DFT (r2SCAN) gives Ba₂BiTaO₆ (C2/m) a density of 8.01 g cm⁻³, an energy above the lowest-energy combination of other phases of 10 meV/atom and an energy of cohesion of 5.91 eV/atom. r2SCAN+rVV10 predicts that Cs₂PdI₄Br₂ (Imm2) has a density of 5.09 g cm⁻³, an energy above the lowest-energy combination of other phases of 15 meV/atom and an energy of cohesion of 2.66 eV/atom. DFT (r2SCAN) predicts that LiMgCoAl₃ (P3m1) has a density of 3.34 g cm⁻³, an energy above the lowest-energy combination of other phases of 196 meV/atom, an energy of cohesion of 3.22 eV/atom and a DOS(EF) of 0.26 per eV per atom. r2SCAN+rVV10 gives Hf₃PdPt₂Sn₃ (P3m1) a density of 12.20 g cm⁻³, an energy above the lowest-energy combination of other phases of 1 meV/atom and an energy of cohesion of 6.22 eV/atom. DFT (r2SCAN) gives PbHfF₆ (Cmme) a density of 7.44 g cm⁻³, an energy above the lowest-energy combination of other phases of -15 meV/atom and an energy of cohesion of 5.35 eV/atom. r2SCAN+rVV10 predicts that BeIn₂I₄ (P2₁) has a density of 4.90 g cm⁻³ and an energy of cohesion of 2.71 eV/atom. DFT (r2SCAN) predicts that CsBrO₃ (R3m) has a density of 4.30 g cm⁻³, an energy above the lowest-energy combination of other phases of 135 meV/atom and an energy of cohesion of 2.80 eV/atom. r2SCAN+rVV10 gives ScOBr (Cmcm) a density of 3.68 g cm⁻³, an energy above the lowest-energy combination of other phases of 9 meV/atom and an energy of cohesion of 5.92 eV/atom. DFT (r2SCAN) gives TlInS₂-III a density of 6.59 g cm⁻³, an energy above the lowest-energy combination of other phases of -21 meV/atom and an energy of cohesion of 3.30 eV/atom. DFT (PBEsol) predicts that Ca₂Pt₂Al (C2/c) has a density of 7.91 g cm⁻³ and a DOS(EF) of 0.38 per eV per atom. r2SCAN+rVV10 gives GaSe (C2/m) a density of 4.53 g cm⁻³, an energy above the lowest-energy combination of other phases of 34 meV/atom and an energy of cohesion of 3.51 eV/atom. In experiments on GaSe (phase not stated), the density is 5.03 g/cm³ (298 K). r2SCAN+rVV10 gives Cd₂WS₄Cl₂ (C222) a density of 4.15 g cm⁻³, an energy above the lowest-energy combination of other phases of 201 meV/atom and an energy of cohesion of 3.64 eV/atom. DFT (r2SCAN) predicts that Sr2GeO4 (P21/c) has a density of 4.96 g cm⁻³, an energy above the lowest-energy combination of other phases of -51 meV/atom and an energy of cohesion of 5.44 eV/atom. r2SCAN+rVV10 predicts that chalcopyrite MnGeP₂ has a density of 3.86 g cm⁻³, an energy above the lowest-energy combination of other phases of 91 meV/atom and an energy of cohesion of 3.91 eV/atom. rev-vdW-DF2 predicts that LiBeN (P4/nmm) has a density of 2.30 g cm⁻³ and an energy above the lowest-energy combination of other phases of 21 meV/atom. DFT (r2SCAN) predicts that TlYO₂ (R3̄m) has a density of 8.00 g cm⁻³ and an energy of cohesion of 5.54 eV/atom.